compound & symmetry & system & theory & remark & result \\
\hline
TaNb2CN2 & P-6m2 & neutral Nb-on-Ta antisite, under +1.5% of biaxial strain in the (0001) plane (on the ordered crystal's own axes), 24-atom cell & DFT (PBEsol) & - & DOS within ~0.4 eV of E_F 0.401 states/eV per atom \\
rhombohedral Si9C & R3m & - & r2SCAN meta-GGA & - & DOS within ~0.4 eV of E_F 0.047 states/eV per atom \\
monoclinic ordered Zr0.5Ti0.5H2 & C2/m & Bi_Zr center, 1 in every 4 substituted & vdW-DF-C09 & - & DOS within ~0.4 eV of E_F 0.378 states/eV per atom \\
trigonal InGa2P2Sb & P3m1 & Pb_In center, 1 in every 4 substituted & DFT (PBE) & doubtful & DOS within ~0.4 eV of E_F 0.187 states/eV per atom \\
trigonal intermetallic Pd2AgSn2 & P3m1 & neutral Pd_Ag center, supercell size: 30 atoms & rSCAN & - & DOS within ~0.4 eV of E_F 0.313 states/eV per atom \\
monoclinic Sb2AsS2 & C2/m & - & DFT (PBEsol) & doubtful: the average over energy may be far from the value at the Fermi level itself, and can even change the other way & DOS within ~0.4 eV of E_F 0.052 states/eV per atom \\
Ti2CN & P4/mmm & neutral Ti vacancy (next to 4 C and 2 N), under +1% of biaxial strain in the (001) plane, 32-atom cell & DFT (PBEsol) & - & DOS within ~0.4 eV of E_F 0.281 states/eV per atom \\
rhombohedral titanium vanadium carbide (TiVC2) & R-3m & neutral C_i center, supercell size: 28 atoms & DFT (PBE) & - & DOS within ~0.4 eV of E_F 0.364 states/eV per atom \\
trigonal ordered Hf0.5Ti0.5Se2 & P-3m1 & Sb_Ti center, 1 in every 4 substituted & DFT (PBE) & - & DOS within ~0.4 eV of E_F 0.220 states/eV per atom \\
orthorhombic manganese vanadium oxide (MnVO4) & Cmcm & - & DFT-LDA & - & DOS within ~0.4 eV of E_F 0.412 states/eV per atom; spin polarization ratio near the Fermi energy -72.75 %; largest on-site spin moment 1.931 μ_B \\
tetragonal intermetallic EuSn3 & P4/mmm & neutral Eu_i center, supercell size: 32 atoms & DFT (PBEsol) & - & DOS within ~0.4 eV of E_F 1.094 states/eV per atom; spin polarization ratio near the Fermi energy 13.08 %; net spin magnetization integrated over the cell 7.06 μ_B; largest on-site spin moment 6.729 μ_B \\
tetragonal Si2CGe & P-4m2 & neutral Si_C center, supercell size: 32 atoms & GFN1-xTB (tight binding) & - & DOS within ~0.4 eV of E_F 0.139 states/eV per atom \\